First-principles data

According to r²SCAN, Mn2PdAu in Pmmm has a main component Vzz of the EFG tensor at Mn of 1.89 ×10²¹ V/m², a Mn quadrupolar asymmetry parameter ηQ of 0.08, a magnitude of CQ(Mn) of 15.1 MHz, a highest ν_NQR(Mn) of 4.53 MHz, a main component Vzz of the EFG tensor at Pd of -5.39 ×10²¹ V/m² and a Pd quadrupolar asymmetry parameter ηQ of 0.22. According to r2SCAN+rVV10, TaNbSe4 in P-6m2 has a main component Vzz of the EFG tensor at Ta of -18.0 ×10²¹ V/m², a Ta quadrupolar asymmetry parameter ηQ of 0.04, a magnitude of CQ(Ta) of 1381 MHz, a highest ν_NQR(Ta) of 296 MHz, a main component Vzz of the EFG tensor at Nb of -7.84 ×10²¹ V/m² and a Nb quadrupolar asymmetry parameter ηQ of 0.05.